DFT results

reaction Mo(Cp)* → Mo* + (Cp)* on Mo(110) precovered with 10.7 O per nm², 1.12 nm² cell by r2SCAN+rVV10//rev-vdW-DF2 (remark: this method puts whole depositions too far uphill; the layer rearranges into a higher form than its reference, and a lower one may exist; the layer has a lower arrangement that the search missed) -> energy change of the surface reaction, each species adsorbed on its own 1.12 eV
surface reaction cyclo[C(CH$_{2}$CH$_{3}$)CH$_{2}$CH$_{2}$CH$_{2}$CHCH](ads) → cyclo[C(CH$_{2}$CH$_{3}$)CH$_{2}$CH$_{2}$CHCHCH](ads) + H(ads) on Ru(10$\bar{1}$5) by RPBE//rev-vdW-DF2 (remark: not checked against measurements) -> energy change of the surface reaction, each species adsorbed on its own -0.34 eV
methylated amorphous SiO2 (a model of SiOCH), with 2.8 Si-CH3 and 1.4 OH per nm², reaction [C4H12NSi]* + RuCpEt(CO)2 → [C4H12NSi]Ru(C5H5)Et(CO)* + CO (RuCpEt(CO)2 = dicarbonyl(cyclopentadienyl)(ethyl)ruthenium) at a full inhibitor layer of bis(dimethylamino)dimethylsilane (bound by SiMe2(NMe2)2 + H* → SiC4H12N* + C2H7N; 0.7 per nm²), 1.45 nm² cell by rev-vdW-DF2//r2SCAN+rVV10 (remark: not checked against measurements; one patch of a glass that a learned potential made; the slab may have a lower form) -> reaction energy to the adsorbed products, relative to the separated reactants 1.31 eV, ΔE$_{r}$ for non-interacting reactants going to non-interacting products 1.31 eV